Calculated properties

| formula | space group | system | functional | remark | result |
|---|---|---|---|---|---|
| (101) face of α-cristobalite (SiO2) bearing 4.9 single silanols (≡Si–OH) per square nanometre | - | reaction O-SiH3* + OH → O-SiH2(OH)* + H (ligand's substitution by a radical; following O-H* + SiH3(NiPr2) → O-SiH3* + HNiPr2; the grafted Si is bonded to one O of the surface), 1.63 nm² cell | r2SCAN+rVV10 | - | length of the new Si-O bond in the product 1.65 Å |
| GaP (F-43m) with Si on 6.25% of the P sites (1.5×10²¹ cm⁻³) | - | periodic array of neutral dopants, at the undoped r2SCAN lattice, no spin-orbit coupling | LAK on r2SCAN geometries | not checked against measurements | number of free holes per dopant 1 |
| reaction Cu(hfac)(cod)* → Cu(cod)* + hfac* on Al-terminated θ-CuAl2(001) precovered with 3.8 CH3 per nm² | - | 1.83 nm² cell, cod: 1,5-cyclooctadiene, hfac: hexafluoroacetylacetonate | rev-vdW-DF2 | this method missed its lab check on clean surfaces' barriers; the surface itself rearranges; the search may have missed a lower arrangement of the layer | energy of the transition state relative to the gas-phase reactant -2.99 eV |
| (0001) LaF3 | - | reaction La(SCH3)2* + F* + CH3SH(g) → La(SCH3)3* + HF(g) at a top La atom (originally bonded to 9 F), 1.33 nm² cell | r2SCAN+rVV10 | not checked against measurements | reaction energy of the ligand's uptake 0.78 eV |
| wurtzite GaN | P63mc, No. 186 | Al(Ga)–Li(Ga) complex, charge -2, atom: Al with 4 N at 1.82 to 1.91 Å, part of the defect | PBEsol ΔSCF on r2SCAN geometries | such values missed their lab check, which had only other elements | core-level Al 2p binding-energy shift (relative to Al on Ga's site at charge 0) -1.00 eV |
| rock-salt-structured CaO with Ca-site Ba substitution (4 in 16 f.u.) | - | one quasi-random cell, stress-free, space group P1, pseudocubic axes a ≤ b ≤ c | PBEsol on r2SCAN+rVV10 geometries | not checked against measurements | mean Born effective charge of O along a -2.50 e; mean Born effective charge of O along b -2.45 e; mean Born effective charge of O along c -2.44 e |
| hydrolytic Hf–N bond cleavage with H3O⁺ in acidic aqueous solution (oxidised hafnium nitride surface modelled as a HfF3-NH2 cluster) | - | 3 further explicit waters, etchant at 1 mol/L, hydrolysis | DLPNO-CCSD(T)/CBS//B3LYP-D4 plus ωB97M-V/SMD solvation | this method missed its lab check; the change with temperature is unreliable; the metal has fewer neighbors than in many solids, so may react far more easily than its film; the metal may hold too few waters; ωB97M-V's barriers on metals are below measured ones | log10 of the Eyring rate per bond in s⁻¹ (80 °C, 1 mol/L of etchant) 5.8; log10 of the Eyring rate per bond in s⁻¹ (160 °C, 1 mol/L of etchant) 7.2 |
| tetragonal (P42/nmc) Hf0.5Zr0.5O2 with Sc on 12.5% of the cation sites and compensating vacancies on 3.12% of the O sites | - | clamped to the polar phase's (001) plane at -2% biaxial strain, in its own lowest orientation, one quasi-random Hf14Zr14Sc4O62 cell | r2SCAN+rVV10 | - | mean bond length of O 2.145 Å |
| β-Si3N4(0001) covered with NH2 (6.0 nm⁻²) and NH (6.0 nm⁻²) | - | band of the scissor of CH2 bonded to C and N (mixed with the antisymmetric deformation of CH3 bonded to C; the higher in wavenumber of 2 such; one mode per cell) at the reacting site before the step N-Hf(NH2)(NEtMe)2* + NH3 → N-Hf(NH2)2(NEtMe)* + HNEtMe (earlier: Hf(NEtMe)4 binds at N-H and loses NEtMe as HNEtMe, then NH3 replaces the grafted group's NEtMe with NH2, releasing HNEtMe), 1.5 nm² cell | DFT-PBEsol | such values missed their lab check in r2SCAN+rVV10 | harmonic wavenumber 1438 cm-1 |
| H_i in amorphous InGaZnO4 with a low mass density of 5.24 g/cm³ | - | 168-atom sample no. 8 | HISS + transition-state theory with r2SCAN prefactors | a learned potential made the glass; the activation energy is too high, to judge by measurements | log10 of the defect's diffusivity in cm²/s (charge +1, at 100 °C) -22.4; log10 of the defect's diffusivity in cm²/s (charge +1, at 200 °C) -17.9; log10 of the defect's diffusivity in cm²/s (charge +1, at 300 °C) -15.0; log10 of the defect's diffusivity in cm²/s (charge +1, at 400 °C) -13.0 |
| unsupported 6-cation-layer (100) slab cleaved from ferroelectric o-Hf0.5Zr0.5O2 (Pca21) | - | polar axis c, Hf and Zr in alternate planes, 1×2 cell, bare, doped with 2 Nd for Hf and 1 O vacancy per 51 Å² cell, dopants in the outermost cation layer at the face with the lower vacuum level before doping | LDA on r2SCAN+rVV10 geometries | not checked against measurements; the doped film is only metastable | solution energy (taking up hexagonal Nd2O3 and giving off monoclinic HfO2) -0.308 eV per Nd; change on doping in the vacuum-level step (face with the higher vacuum level before doping minus face with the lower vacuum level before doping) 1.63 eV |
| gaseous LiCp | - | name: (cyclopentadienyl)lithium | binary-encounter-Bethe (BEB) theory on Hartree-Fock orbitals with an ωB97M-V threshold | this method missed its lab check | peak total electron-impact ionization cross section 13.2 Å² |
| pristine (111) facet of Ni | - | ordered monolayer of the phosphonic acid C12H27O3P (R-PO(OH)2 → RPO3H* + ½ H2, R = dodecyl), 3.21 molecules per nm², 1 per cell | optB88-vdW on rev-vdW-DF2 geometries | this kind of calculation missed its lab check; such changes were mostly too negative; noisy by about 0.05 eV | change in work function on coating -0.92 eV |
| AlSb (F-43m) with C on 6.25% of the Al sites (1.1×10²¹ cm⁻³) | - | periodic array of neutral dopants, at the undoped r2SCAN+rVV10 lattice, no spin-orbit coupling | HSE06 on r2SCAN geometries | not checked against measurements | calculated mean energy of the majority-spin impurity band in the gap (above the valence band edge) 0.83 eV; calculated bottom of the majority-spin impurity band in the gap (above the valence band edge) 0.38 eV; calculated top of the majority-spin impurity band in the gap (above the valence band edge) 0.93 eV; filling of the majority-spin impurity band in the gap 75 %; share on C of the majority-spin impurity band in the gap 16 %; share on C's neighbors of the majority-spin impurity band in the gap 49 % |
| isolated Ir(ads) at step B (triangular microfacet) of Zr(0001) | - | - | transition-state theory on r2SCAN+rVV10 with PBEsol's prefactor | this method missed its lab check on barriers; the slab's magnetism may be an artefact; only a scale, as the barrier is under 3 kT | rate per path of hopping along the step's foot (400 °C) 1.3e+11 s⁻¹ |
| Si | P63/mmc, No. 194 | hexagonal-diamond structure, in tension along [10-10], other stresses relaxed | DFT-r2SCAN | on a k-mesh that may miss the band edges | calculated band gap (at 12.5% tensile strain) 0.00 eV; calculated band gap (at 15% tensile strain) 0.00 eV; calculated band gap (at 17.5% tensile strain) 0.00 eV; calculated band gap (at 20% tensile strain) 0.00 eV; calculated band gap (at 22.5% tensile strain) 0.00 eV; calculated band gap (at 25% tensile strain) 0.00 eV |
| non-crystalline In-Ga oxide of metal composition In:Ga = 2:1 | - | Ga atom (neighbours O at 1.83, 1.86, 1.86, 2.02 and 2.34 Å; nearest metal In at 3.11 Å; 3.08 Å from the defect) at interstitial H (charge +1; as a hydroxyl; nearest metals Ga at 2.4 Å, In at 2.6 Å, Ga at 2.8 Å, Ga at 2.9 Å and In at 3.0 Å) | HSE06 ΔSCF on r2SCAN geometries | not checked against measurements; a learned potential made the glass; without the cell's charged background, about 0.2 eV higher per unit of positive charge | core-level Ga 2p binding-energy shift (relative to its element's mean in the defect-free film) 0.22 eV |
| nitrogen substituting for oxygen near the interface of amorphous HfO2 on amorphous InGa3Zn2O8 | - | 1.5 Å into the amorphous InGa3Zn2O8 from interface 1, at a site bonded to 2 Ga + 1 Hf | DFT-HSE06 | one site in one model; this method missed its lab check | isotropic N-14 hyperfine coupling of the atom with the most spin (charge state 0) 25.4 MHz |
| non-crystalline Ga-Zn oxide of metal composition Ga:Zn = 2:1 | - | Zn atom (bonded to 4 O; 2.34 Å from the defect) at interstitial H (charge -1; as a hydroxyl; nearest metals Zn at 2.3 Å, Ga at 2.4 Å, Ga at 2.5 Å, Ga at 2.7 Å and Ga at 2.8 Å) | HSE06 on r2SCAN geometries | such values missed their lab check; a learned potential made the glass; metals trap two of the electrons; includes a lasting rearrangement of the glass | quadrupole coupling C_Q of ⁶⁷Zn -17.2 MHz |
| the reaction O2* → 2 O* on Ir(111) precovered with 2.5 Me-amd per nm² | - | 1.61 nm² cell, Me-amd: N,N'-dimethylacetamidinate | r2SCAN+rVV10//rev-vdW-DF2 | the same calculation in rev-vdW-DF2 missed its lab check on clean surfaces' barriers | reverse activation barrier from the separately adsorbed products 2.47 eV |
| non-crystalline In-Ga oxide of metal composition In:Ga = 1:1 | - | O atom (bonded to 1 In and 2 Ga; 1.54 Å from the defect) at interstitial H (charge -1; as a hydroxyl; nearest metals Ga at 2.5 Å, In at 2.5 Å, In at 2.7 Å, In at 2.7 Å and In at 2.8 Å) | HSE06 on r2SCAN geometries | such values missed their lab check; a learned potential made the glass; it may ionize in a larger cell; metals trap two of the electrons, and in HSE06 such forms are almost never as stable as charge +1; includes a lasting rearrangement of the glass; the sign means little, as η is near 1 | quadrupole coupling C_Q of ¹⁷O -3.53 MHz |
| non-crystalline In-Zn oxide of metal composition In:Zn = 2:1 | - | O atom (neighbours In at 2.21 Å (which has 5 O), In at 2.29 Å (5 O), In at 2.31 Å (5 O), In at 2.39 Å (5 O); 1.84 Å from the defect) at an O vacancy (charge +2; the missing O was bonded to 4 In and 1 Zn; nearest metals In at 2.3 Å, In at 2.3 Å, Zn at 2.4 Å, In at 2.4 Å and In at 2.5 Å), 1 eV broadening, energy scale calibrated to ZnO's measured peak | r2SCAN with half a core hole | such values missed their lab check; a learned potential made the glass | onset of the O K-edge absorption (where the cross-section reaches 0.25 Mb) 530.82 eV; centroid of the O K-edge absorption (over 528 to 548 eV) 537.75 eV; peak energy of the O K-edge absorption (1st of 2 peaks) 532.6 eV; peak energy of the O K-edge absorption (2nd of 2 peaks) 537.5 eV |
| AlH2(N(CH3)2) adsorbed on Al-terminated Ni2Al3(10-11) | - | - | r2SCAN+rVV10//rev-vdW-DF2 | the same calculation in rev-vdW-DF2 missed its lab check | adsorption energy (negative if bound) -2.86 eV; formation energy (against Al(s), CH4(g), NH3(g) and H2(g)) -0.11 eV |
| monoclinic HfO2 | P21/c, No. 14 | point defect Ir(Hf), charge -2, spin 1/2, about C1 symmetry, nucleus: Hf with 7 O at 2.04 to 2.30 Å, 3.59 Å from the atom with the most spin | DD-PBE0 on HSE06 geometries | hardly checked against measurements for such a metal; this charge is never the stable one; the isotropic part lacks core polarization | isotropic ¹⁷⁷Hf hyperfine coupling a 19.0 MHz; axial ¹⁷⁷Hf hyperfine coupling b (A∥ = a + 2b) 1.31 MHz |
| transition state in the aqueous cleavage of the Al-N bond of Al(NH2)2(NH3)-NHAl(NH2)2(NH3) (a cluster model of AlN) by HCl | - | 3 further explicit waters, etchant at 1 mol/L, its parts already together, direct path with no adduct; at this point: Al-Cl forms and Al-N breaks | B3LYP-D4/C-PCM | - | Al-N distance (bond to the leaving group) 2.860 Å; magnitude of the imaginary frequency 200 cm-1; Al-Cl distance (forming bond) 2.441 Å; angle between the forming bond and the bond to the leaving group 83 degrees |
| rhombohedral MoS2 | - | point defect Er(Mo) | DD-RSH-CAM + a hydrogenic model with r2SCAN's band mass | the carriers may be the host's own; this method missed its lab check; 4f levels left out | transition level above valence band (0/-1) 0.08 eV; transition level below conduction band (0/-1) 1.24 eV |
| shorted capacitor of polar (Pca21) Hf0.5Zr0.5O2 (001) on Ti-ended TiN(111) and under Nb-ended NbN(111) | - | 8 cation planes thick, ordered alloy, rock-salt TiN and rock-salt NbN strained to fit the film, abrupt single-domain model, polarization counted from cubic fluorite, at the bottom electrode | RPBE on r2SCAN+rVV10 geometries | the same calculation in r2SCAN+rVV10 missed its lab check; an electrode reconstructed; a band edge may be pinned at the Fermi level; electrons in the film probably pin an interface's barrier; includes any change in the interface's bonding | change in the electron barrier on polarization switching (pointing away from the electrode minus toward it) 0.42 eV |
| A-La2O3 | - | point defect Cr(La), net spin 2 μB at charge +1 and 3 μB at charge 0 | DFT-HSE06 | the host also self-traps holes; such energies were too low in their lab check | vertical emission energy if radiative (hole capture at charge 0) 1.23 eV; vertical photoionization energy (hole release from charge +1) 4.51 eV |
| Rh(C2H4)2Cp adsorbed on Rh(211) precovered with 7.9 O per nm² | - | 1.78 nm² cell | rev-vdW-DF2 | this method missed its lab check on clean surfaces | formation energy (against Rh(C2H4)2Cp(g)) -1.04 eV; change in adsorption energy from the clean surface (positive if weaker) 1.93 eV |
| TiB2 | P6/mmm | (10-10) surface, AlB2-type structure, 15.7 Å slab, relaxed in the 1×1 cell, cut between atomic planes 0.87 Å apart, with B outermost on one side and Ti on the other, on the side cut with Ti outermost, for the B atom 0.72 Å below the outermost atom | DFT-r2SCAN | r2SCAN probably overstates the clean faces' magnetism | outward displacement from the bulk site 0.04 Å; lateral displacement from the bulk site 0.00 Å; Bader charge -1.20 e; shortest B-B distance 1.758 Å |
| Ru(0001)-(2×2) with 0.25 ML of O in hcp sites | - | N atom (bonded to 2 C and Mo, and to Ru of the surface; one of 2 alike) of intact adsorbed Mo(NtBu)2(NMe2)2, coverage 0.57 per nm² | PBEsol ΔSCF on r2SCAN+rVV10 geometries | not checked against measurements | core-level N 1s binding-energy shift (relative to N bonded to 2 C and Mo in gaseous Mo(NtBu)2(NMe2)2, after adding the adsorbate-free surface's work function) 0.28 eV |
| cubic rocksalt (B1) GaN with beryllium and zirconium substituting 8.33% and 8.33% of the cations, respectively | - | stress-free, one quasi-random Ga40Be4Zr4N48 cell | r2SCAN+rVV10 | the same calculation in HSE06 missed its lab check | calculated band gap (counting any defect levels) 1.81 eV |